Computed values

tetragonal Cu$_{2}$ScCa in P4/mmm by DFT (r2SCAN) → formation energy from the elements -0.14 eV/atom
BaMnF4 in I4/mcm by r2SCAN+U → formation energy from the elements -3.50 eV/atom
YRh4Ga2 in Pnma by DFT (r2SCAN) → formation energy from the elements -0.75 eV/atom
Na3U2PuS6 in C2/m by DFT (r2SCAN) → formation energy from the elements -1.82 eV/atom